With HSE06 on r²SCAN geometries, we obtain for the recoil ejection of Ge from the surface of bare rutile GeO2(110) (kick along the outward normal to the Ge atom, which has 5 Ge-O bonds to the surface and lies 1.48 Å below the highest atom, 1.07 nm² cell at 0 K) (remark: not checked against measurements) an unrelaxed binding energy of Ge (cost of removal as a neutral atom, all atoms fixed) of 15.85 eV. With HSE06 on r²SCAN geometries, we obtain for the recoil ejection of H from the surface of H-passivated Si(110) (initially one H per top-layer Si) with HF added at a coverage of 4.8 nm⁻² (H recoil perpendicular to and away from the surface, site 0.05 Å below the outermost atom, 1 H–Si surface bond, cell area 1.25 nm², 0 K) (remark: the same calculation in r2SCAN missed its lab check on differences between elements' cohesive energies) an unrelaxed binding energy of H (cost of removal as a neutral atom, all atoms fixed) of 3.81 eV. Calculations on the recoil ejection of H2O from the surface of amorphous HfO2 with 6.7 OH per nm², then modified (added HF: 6.7 per nm²) (kick along the outward normal to the group H2O as a whole, which has no covalent bonds to the surface and whose H is outermost, 1.19 nm² cell at 0 K) with r2SCAN (remark: not checked against measurements; a learned potential made the glass) yield a ΔE for removal of neutral H2O to infinity (all atoms frozen) of 1.06 eV. With r2SCAN, we obtain for the recoil ejection of GeF from the surface of initially bare Ge(100), with buckled dimers (p(2×2)), then modified (added F: 3.1 per nm²) (kick along the outward normal to the group GeF as a whole, which has 3 Ge-Ge bonds to the surface and whose Ge lies 1.67 Å below the highest atom, 1.28 nm² cell at 0 K) (remark: this method missed its lab check on differences between elements' cohesive energies) a ΔE for removal of neutral GeF to infinity (all atoms frozen) of 4.55 eV. Calculations on the recoil ejection of ZnF from the surface of fluorinated wurtzite ZnO(0001), with 5.6 bridging F per nm² (kick away from the surface along its normal, on ZnF as a whole incl. bridging ligands, 3 Zn-O, 1 Zn-F and 2 F-Zn anchoring bonds, Zn 1.10 Å below the topmost atom, 1.08 nm² cell, 0 K) with r²SCAN+rVV10 on r²SCAN geometries (remark: not checked against measurements) yield a ΔE for removal of neutral ZnF to infinity (all atoms frozen) of 8.79 eV. Calculations on the recoil ejection of ZrBr2 from the surface of initially bare monoclinic ZrO2(-111), then modified (O replaced by 2 Br: 5.3 per nm²) (kick along the outward normal to the group ZrBr2 as a whole, which has 2 Zr-O and 2 Zr-Br bonds to the surface and whose Zr lies 1.93 Å below the highest atom, 1.33 nm² cell at 0 K) with PBEsol on r²SCAN geometries (remark: not checked against measurements) yield a ΔE for removal of neutral ZrBr2 to infinity (all atoms frozen) of 11.05 eV. Calculations on the recoil ejection of AlF from the surface of initially adsorbate-free Al(100) slab with F added at an areal density of 9.4 nm⁻² (T = 0 K, supercell area 1.27 nm², outward normal recoil of the whole AlF species, with its Al atom 2.09 Å deeper than the topmost atom and 4 Al–F bonds to the surface) with RPBE on r²SCAN geometries (remark: the same calculation in r2SCAN missed its lab check on differences between elements' cohesive energies) yield a ΔE for removal of neutral AlF to infinity (all atoms frozen) of 5.72 eV.